the reaction Ru(acac)2(CO)2(g) + AlCl3(g) + 7/2 H2(g) → RuAl(s) + CH3CCC(CH3)O(g) + CH3CHO(g) + CH3CCH(g) + 2 CO(g) + 3 HCl(g) + 2 H2O(g) (acac: acetylacetonate) was studied in CCSD(T) with measured sublimation enthalpies and rev-vdW-DF2's formation energy of the solid, where its enthalpy of reaction at 298 K equals 6.36 eV. the reaction Ni(EtCp)2(g) + 5 H2(g) → Ni(s) + 7 C2H4(g) was studied in ωB97M(2) with measured sublimation enthalpies (remark: the same calculation in ωB97M-V missed its lab check), where its enthalpy of reaction at 298 K equals 2.50 eV. Within ωB97M-V with measured sublimation enthalpies, the reaction WBr5(g) + 5/2 HCOOH(g) → W(s) + 5/2 CO2(g) + 5 HBr(g) (remark: this method missed its lab check) is found to have an enthalpy of reaction at 298 K of -0.39 eV. the reaction 1/2 [CoCl2]2(g) + 1/2 Si2H6(g) → Co(s) + SiCl2(g) + 3/2 H2(g) was studied in ωB97M(2) with measured sublimation enthalpies (remark: the same calculation in ωB97M-V missed its lab check), where its enthalpy of reaction at 298 K equals -0.29 eV. the reaction Mo((CH3)3CN)2Cl2(g) + 2 Al(CH3)3(g) → Mo(s) + 2 Al(CH3)2Cl(g) + 2 CH3C(CH2)CH3(g) + 1/2 HCN(g) + 3/4 H2(g) + 3/4 N2(g) + 3/2 CH4(g) was studied in ωB97M-V with measured sublimation enthalpies (remark: this method missed its lab check), where its enthalpy of reaction at 298 K equals -1.67 eV. the conversion of 5 gaseous Mo(C6H6)2, 3 gaseous SiCl4 and 6 gaseous H2 into solid Mo5Si3, 10 gaseous C6H6 and 12 gaseous HCl was studied in CCSD(T) with measured sublimation enthalpies and rev-vdW-DF2's formation energy of the solid, where its enthalpy of reaction at 298 K equals -2.69 eV. the reaction Ti(CH3)2Cp2(g) + 2/3 Si3H8(g) → TiSi2(s) + 4 CH3CCH(g) + 8/3 H2(g) was studied in ωB97M-V with measured sublimation enthalpies and rev-vdW-DF2's formation energy of the solid (remark: this method missed its lab check), where its enthalpy of reaction at 298 K equals 4.62 eV.